Simulation summary

compound	symmetry	method	remark	result
Ba3AsN	C2/m	HSE06+SOC	-	undoped electrical conductivity over relaxation time at 900 K 0.00033 ×10¹⁸ per Ω m s
Se2Y	No. 14	r2SCAN+SOC	The undoped crystal's own electrons and holes change the coefficient by 10 μV/K or more up to 10¹⁹ per cm³ at 600 K and up to 10¹⁹ at 900 K, and the second set's often at heavier doping and lower temperature too. Those values hang on the gap, and on giving electrons and holes the same relaxation time. r2SCAN usually makes a gap too narrow. HSE06 gives these bands a gap of 0.54 eV	undoped electrical conductivity over relaxation time at room temperature 0.021 ×10¹⁸ per Ω m s
Cu3GaAl2Se6	C2	HSE06+SOC	-	intrinsic σ/τ along the most conductive axis at 900 K 4.2e-05 ×10¹⁸ per Ω m s; undoped σ/τ along the second-best conducting axis at 900 K 4.2e-05 ×10¹⁸ per Ω m s; σ3/τ (undoped, 900 K) 3.9e-05 ×10¹⁸ per Ω m s
Cu2O7Sr4	No. 14	r2SCAN+SOC	The undoped crystal's own electrons and holes change the coefficient by 10 μV/K or more up to 10¹⁹ per cm³ at 900 K, and the second set's often at heavier doping and lower temperature too. Those values hang on the gap, and on giving electrons and holes the same relaxation time. r2SCAN usually makes a gap too narrow	undoped electrical conductivity over relaxation time at 900 K 0.012 ×10¹⁸ per Ω m s
CaCuSeTe2Y	No. 63	r2SCAN+SOC	The undoped crystal's own electrons and holes change the coefficient by 10 μV/K or more up to 10¹⁹ per cm³ at 900 K, and the second set's often at heavier doping and lower temperature too. Those values hang on the gap, and on giving electrons and holes the same relaxation time. r2SCAN usually makes a gap too narrow. HSE06 gives these bands a gap of 1.01 eV	undoped electrical conductivity over relaxation time along the c axis at room temperature 1.9e-06 ×10¹⁸ per Ω m s
beta-LaS2	-	r2SCAN+SOC	The undoped crystal's own electrons and holes change the coefficient by 10 μV/K or more up to 10¹⁸ per cm³ at 900 K, and the second set's often at heavier doping and lower temperature too. Those values hang on the gap, and on giving electrons and holes the same relaxation time. r2SCAN usually makes a gap too narrow. HSE06 gives these bands a gap of 1.30 eV	intrinsic electrical conductivity in the b direction divided by the relaxation time at 900 K 0.016 ×10¹⁸ per Ω m s
GaTe	No. 166	HSE06+SOC	-	undoped electrical conductivity over relaxation time at room temperature 2.2e-06 ×10¹⁸ per Ω m s
Ca2MgSb2	Cmc21	r2SCAN+SOC	The undoped crystal's own electrons and holes change the coefficient by 10 μV/K or more up to 10¹⁸ per cm³ at 900 K, and the second set's often at heavier doping and lower temperature too. Those values hang on the gap, and on giving electrons and holes the same relaxation time. r2SCAN usually makes a gap too narrow. HSE06 gives these bands a gap of 0.85 eV	undoped electrical conductivity over relaxation time along the a axis at room temperature 2.3e-06 ×10¹⁸ per Ω m s; intrinsic electrical conductivity in the b direction divided by the relaxation time at room temperature 8.8e-07 ×10¹⁸ per Ω m s; undoped electrical conductivity over relaxation time along the c axis at room temperature 1.7e-06 ×10¹⁸ per Ω m s
BBa2N3Sr	No. 123	HSE06+SOC	-	undoped electrical conductivity over relaxation time at 900 K 0.00015 ×10¹⁸ per Ω m s
AuCaP	No. 194	HSE06+SOC	-	undoped electrical conductivity over relaxation time along the a axis at room temperature 6.2 ×10¹⁸ per Ω m s; undoped electrical conductivity over relaxation time along the a axis at 600 K 9.9 ×10¹⁸ per Ω m s; undoped electrical conductivity over relaxation time along the a axis at 900 K 16 ×10¹⁸ per Ω m s; undoped electrical conductivity over relaxation time along the c axis at room temperature 0.45 ×10¹⁸ per Ω m s; undoped electrical conductivity over relaxation time along the c axis at 600 K 1.8 ×10¹⁸ per Ω m s; undoped electrical conductivity over relaxation time along the c axis at 900 K 4.0 ×10¹⁸ per Ω m s
BeP2	No. 92	HSE06+SOC	-	undoped electrical conductivity over relaxation time at 900 K 2.3e-05 ×10¹⁸ per Ω m s
MoS6W2	No. 156	HSE06+SOC	-	undoped electrical conductivity over relaxation time at 600 K 9.9e-06 ×10¹⁸ per Ω m s